Computed values

## Al3 Cu1 La3 Si2 in P31m, Ga(Si) defect, 1 of 6 replaced
PET-OMAD-S (machine-learned potential) results
substitution energy: 0.16 eV

## Hg1 O4 Zn3 in Pmn2₁, F(O) defect (site 2 of 3), 1 of 16 replaced
PBEsol results
remark: doubtful
substitution energy: -0.97 eV